Computed values

- an O vacancy near the interface of amorphous HfO2 on amorphous InGaZn4O7, 4.0 Å into the amorphous InGaZn4O7 from interface 1, at a site bonded to 1 In + 3 Zn: DFT-HSE06 (remark: one site in one model; one charge is only metastable; the glass itself may hold the carrier; a nearby site is lower; a lower state of another sort isn't counted; not converged with the cell's size; a lower structure may be missing; this method missed its lab check) thermodynamic transition level ε(+2/+1) relative to the valence band maximum of amorphous InGaZn$_{4}$O$_{7}$ 2.83 eV, E$_{CBM}$(a-InGaZn$_{4}$O$_{7}$) − ε(+2/+1) -0.35 eV, thermodynamic transition level ε(+2/+1) relative to the valence band maximum of amorphous HfO$_{2}$ 2.52 eV, E$_{CBM}$(a-HfO$_{2}$) − ε(+2/+1) 3.03 eV
- an O vacancy near the interface of amorphous Al2O3 on amorphous InGaZn4O7, 2.2 Å into the amorphous InGaZn4O7 from interface 1, at a site bonded to 4 Zn: HISS (remark: one site in one model; a metastable level in HSE06; the same calculation in HSE06 missed its lab check) thermodynamic transition level ε(+1/0) relative to the valence band maximum of amorphous InGaZn$_{4}$O$_{7}$ 2.25 eV